Calculated properties

Be3Zn2S3Se2 [R3m, #160] by mBEEF -> ΔHf -0.88 eV/atom